When an O vacancy (charge 0; 0.3 Å into the amorphous Si3N4 from the interface; nearest its centre are Si at 1.2 Å, Si at 1.5 Å and O at 2.0 Å) in a stack of SiO$_2$/Si$_3$N$_4$ stack is calculated with PBEsol on HSE06 geometries (remark: atoms' shifts narrowly missed their lab check; one small model of the interface), the initial-state N 1s binding-energy shift caused by the defect (one atom 2.8 Å from the defect's centre, the lower in value of 2 sorts there) is -0.09 eV, the initial-state N 1s binding-energy shift caused by the defect (one atom 2.8 Å from the defect's centre, the higher in value of 2 sorts there) is 0.14 eV, the initial-state N 1s binding-energy shift caused by the defect (one atom 3.2 Å from the defect's centre) is 0.02 eV, the initial-state O 1s binding-energy shift caused by the defect (one atom 3.2 Å from the defect's centre) is 0.06 eV, the initial-state Si 2p binding-energy shift caused by the defect (one atom 3.5 Å from the defect's centre, the 3rd highest in value of 3 sorts there) is -0.14 eV and the initial-state Si 2p binding-energy shift caused by the defect (one atom 3.5 Å from the defect's centre, the 2nd highest in value of 3 sorts there) is -0.06 eV.
We ran PBEsol on HSE06 geometries on an N vacancy (charge -1; 3.9 Å into the GaN from the interface at the Ga face (0001) of GaN; nearest its centre are Ga at 1.8 Å, Ga at 1.8 Å and Ga at 1.9 Å) in a stack of SiO$_2$ on the polar planes of GaN (remark: atoms' shifts narrowly missed their lab check; one small model of the interface) and found that its initial-state N 1s binding-energy shift caused by the defect (one atom 3.4 Å from the defect's centre, the lower in value of 2 sorts there) is -0.59 eV and its initial-state N 1s binding-energy shift caused by the defect (one atom 3.4 Å from the defect's centre, the higher in value of 2 sorts there) is -0.53 eV.
We ran PBEsol on HSE06 geometries on an N vacancy (charge 0; spin moment 1 μB; 2.7 Å into the amorphous Si2N2O from the interface; nearest its centre are O at 0.7 Å, Si at 1.9 Å and Si at 2.1 Å) in a stack of Si$_2$N$_2$O-on-silicon system with (001) substrate orientation (remark: atoms' shifts narrowly missed their lab check; one small model of the interface; atoms move off their sites) and found that its initial-state N 1s binding-energy shift caused by the defect (one atom 2.8 Å from the defect's centre) is -0.13 eV, its initial-state Si 2p binding-energy shift caused by the defect (one atom 2.9 Å from the defect's centre) is -0.25 eV, its initial-state N 1s binding-energy shift caused by the defect (one atom 2.9 Å from the defect's centre) is -0.12 eV, its initial-state N 1s binding-energy shift caused by the defect (one atom 3.1 Å from the defect's centre) is -0.09 eV, its initial-state O 1s binding-energy shift caused by the defect (one atom 3.1 Å from the defect's centre) is -0.23 eV and its initial-state N 1s binding-energy shift caused by the defect (one atom 3.2 Å from the defect's centre) is -0.26 eV.
When an N vacancy (charge -1; 5.3 Å into the amorphous Si3N4 from the interface at the N face (000-1) of GaN; nearest its centre are Si at 1.3 Å, Si at 1.8 Å and Si at 1.9 Å) in a stack of Si3N4 on the polar faces of GaN is calculated with PBEsol on HSE06 geometries (remark: atoms' shifts narrowly missed their lab check; one small model of the interface), the initial-state N 1s binding-energy shift caused by the defect (one atom 3.0 Å from the defect's centre, the lower in value of 2 sorts there) is -0.68 eV, the initial-state N 1s binding-energy shift caused by the defect (one atom 3.0 Å from the defect's centre, the higher in value of 2 sorts there) is -0.56 eV, the initial-state Si 2p binding-energy shift caused by the defect (one atom 3.2 Å from the defect's centre) is -0.25 eV, the initial-state Si 2p binding-energy shift caused by the defect (one atom 3.4 Å from the defect's centre, the lower in value of 2 sorts there) is -0.56 eV and the initial-state Si 2p binding-energy shift caused by the defect (one atom 3.4 Å from the defect's centre, the higher in value of 2 sorts there) is -0.33 eV.
When an N vacancy (charge -1; 2.2 Å into the amorphous Si3N4 from the interface; nearest its centre are Si at 1.1 Å, Si at 1.6 Å and Si at 2.1 Å) in a stack of Si$_3$N$_4$-on-silicon system with (111) substrate orientation is calculated with PBEsol on HSE06 geometries (remark: atoms' shifts narrowly missed their lab check; one small model of the interface), the initial-state N 1s binding-energy shift caused by the defect (one atom 3.4 Å from the defect's centre) is -1.14 eV, the initial-state Si 2p binding-energy shift caused by the defect (one atom 3.5 Å from the defect's centre) is -0.37 eV and the initial-state N 1s binding-energy shift caused by the defect (one atom 3.5 Å from the defect's centre) is -0.34 eV.
When F on O's site (2.0 Å into the monoclinic ZrO2(010) from the electrode's outer plane; nearest its centre are F at 0.0 Å, Ti at 2.1 Å and Zr at 2.1 Å) in a stack of TiN(001)/monoclinic ZrO$_2$(010)/TiN(001) capacitor with excess oxygen (5.5 atoms/nm²) is calculated with PBEsol on r²SCAN geometries (remark: atoms' shifts narrowly missed their lab check; one small model of the interface), the initial-state N 1s binding-energy shift caused by the defect (one atom 2.7 Å from the defect's centre) is -0.01 eV, the initial-state O 1s binding-energy shift caused by the defect (mean over 2 atoms 2.8 Å from the defect's centre) is 0.06 eV, the initial-state N 1s binding-energy shift caused by the defect (one atom 2.8 Å from the defect's centre) is 0.05 eV, the initial-state Ti 2p binding-energy shift caused by the defect (one atom 2.9 Å from the defect's centre) is -0.02 eV, the initial-state O 1s binding-energy shift caused by the defect (one atom 3.0 Å from the defect's centre) is 0.04 eV and the initial-state O 1s binding-energy shift caused by the defect (one atom 3.4 Å from the defect's centre) is 0.01 eV.
We ran PBEsol on r²SCAN geometries on an O vacancy (1.5 Å outside the electrode's outer plane that the polarization points towards; nearest its centre are N at 0.0 Å, Hf at 2.1 Å and Ti at 2.1 Å) in a stack of orthorhombic Hf$_{0.5}$Zr$_{0.5}$O$_2$ capacitor with TiN(111) electrodes and an excess of 5.6 oxygen atoms per nm² (remark: atoms' shifts narrowly missed their lab check; one small model of the interface; the oxide has a head-to-head domain wall; includes a wider rearrangement of the stack; atoms move off their sites) and found that its initial-state N 1s binding-energy shift caused by the defect (one atom 0.0 Å from the defect's centre) is -0.50 eV, its initial-state Hf 4f binding-energy shift caused by the defect (one atom 2.1 Å from the defect's centre) is -0.49 eV, its initial-state Ti 2p binding-energy shift caused by the defect (one atom 2.1 Å from the defect's centre) is -0.39 eV, its initial-state Ti 2p binding-energy shift caused by the defect (one atom 2.2 Å from the defect's centre, the lower in value of 2 sorts there) is -0.27 eV, its initial-state Ti 2p binding-energy shift caused by the defect (one atom 2.2 Å from the defect's centre, the higher in value of 2 sorts there) is 0.02 eV and its initial-state Hf 4f binding-energy shift caused by the defect (one atom 2.2 Å from the defect's centre) is -0.27 eV.